First-principles data

Ba₂Ag₃In₄Al (P-4m2) was studied in r2SCAN, where its resistivity times mean free path along worst axis equals 34.2 ×10⁻¹⁶ Ω m².